First-principles data

formula & space group & system & theory & remark & result \\
\hline
TiCoAs & Pnma & - & r2SCAN & - & energy of the cheapest swap of two unlike atoms 2.87 eV \\
Ru$_{3}$CeB$_{2}$ & #191 & - & r2SCAN & - & net moment 0.00 μB per atom \\
In$_{36}$IrTe$_{18}$Se$_{17}$ & P3m1 & - & r²SCAN+rVV10 & - & energy of formation -0.48 eV per atom \\
Zr2AuBe2 & P4/mbm & (201) surface & r2SCAN & - & work function 4.11 eV \\
Zn$_2$Co$_3$O$_8$ & P6$_3$mc & neutral vacancy on the O sublattice (VO) & r²SCAN+U & - & change of the net moment by a vacancy 0.00 μB \\
PbGa$_2$O$_4$ & Ama2 & - & HSE06 & - & calculated least direct gap 4.80 eV \\
Ge$_2$SiS$_6$ & Ibam & - & HSE06 & - & calculated least direct gap 2.98 eV \\
Sr$_2$GaN(210) surface & Pnma & - & r2SCAN & - & work function 2.69 eV \\
RuIn$_{31}$Sb$_{32}$ & P$\bar{4}$3m & - & r²SCAN+rVV10 & - & energy of formation -0.17 eV per atom \\
Ti$_2$B & R$\bar{3}$m & - & r2SCAN & - & density 4.14 g/cm³; cohesive energy 5.50 eV/atom; states at Fermi level 0.84 per eV per atom \\
LiSr2Nb3O10 & I-4m2 & (001) surface & r2SCAN & may be polar & surface energy 1.18 J/m² \\
Er$_3$Ag$_4$Sn$_4$(121) surface & Immm & - & r2SCAN & on (121), with the saddle 0.07 eV below the gas & barrier to splitting gaseous NH3 in r2SCAN 0.00 eV \\
half-Heusler ScPdSb(100) surface & F$\bar{4}$3m & - & r2SCAN & - & surface energy 1.26 J/m² \\
CaCu3Ir4O12 & Im-3 & (100) surface & r2SCAN & - & surface energy 1.46 J/m² \\
Tl2Cu2Hf3Se8 & C2/m & neutral Se vacancy, Se-rich & r²SCAN+rVV10 & - & defect formation energy 2.93 eV \\
Nb$_7$Rh & R$\bar{3}$m & - & r2SCAN & - & density 8.99 g/cm³; energy above competing phases 14 meV/atom; cohesive energy 6.47 eV/atom; states at Fermi level 0.74 per eV per atom \\
BiAlB$_{2}$O$_{6}$ & #148 & - & r2SCAN & - & energy of formation -2.48 eV per atom \\
MoSeS(0001) surface & P$\bar{3}$m1 & - & r²SCAN+rVV10 & about 0.7 eV more on a face of like energy & semilocal electron affinity 3.95 eV; semilocal ionisation energy 4.83 eV \\
Rh2NbAl & Fm-3m & - & r2SCAN & - & largest atomic moment 0.39 μB; magnetisation 0.21 T; size of the spin polarisation at Fermi level 18 %; lead of parallel spins over the best other order 5 meV per magnetic atom \\
Nb$_3$SBr$_7$ & P3m1 & - & r²SCAN+rVV10 & - & net moment 0.00 μB per atom \\
Fe$_2$MnSi & Fm$\bar{3}$m & - & the study of a magnetic slab (r²SCAN) & - & rise of the most magnetic element's moment at the face 0.65 μB \\
NaBS$_2$(0001) surface & R$\bar{3}$c & - & r2SCAN & - & surface energy 0.18 J/m² \\
YFeSi(001) surface & P4/nmm & - & RPBE & relaxed again to a c axis 8% shorter than its try's & adsorption energy of O by RPBE -1.54 eV; adsorption energy of C by RPBE 2.60 eV; adsorption energy of C less that of O by RPBE 4.15 eV \\
Mg$_8$Hg$_3$RuS$_{12}$ & P1 & - & r2SCAN & - & largest atomic moment 2.52 μB; magnetisation 0.00 T; lead of parallel spins over the best other order -12 meV per magnetic atom \\
La$_2$Cu$_7$Ga$_3$(100) surface & P2/m & - & r2SCAN & - & work function 3.79 eV \\
Cu$_3$GeSe$_4$ & I$\bar{4}$2m & - & r²SCAN+rVV10 & - & volume 20.8 Å³ per atom \\
Mg$_3$Rh$_2$Cd$_3$(01$\bar{1}$5) surface & R3m & - & r2SCAN & - & surface energy 1.01 J/m² \\
BiScO$_4$(110) surface & P2/c & - & PBEsol & may be polar & surface energy 0.86 J/m² \\
AgAlSnSe$_4$ & I$\bar{4}$ & - & r2SCAN & - & energy of formation -0.60 eV per atom \\
NbFeGe & P-62m & - & r2SCAN & - & shear modulus 86 GPa; Young's modulus 221 GPa \\
Cs$_{16}$SeF$_{15}$(111) surface & Fm$\bar{3}$m & - & r2SCAN & - & surface energy 0.10 J/m² \\
CaFe2O4-type SrY$_2$O$_4$ & - & - & HSE06 & - & least vertical distance from the electrons' band to the next, near its edge, in HSE06, up to 5 eV 0.41 eV \\